r2SCAN+D3(BJ) run on YBiS₂Se in P2/m finished: computed bandgap = 1.58 eV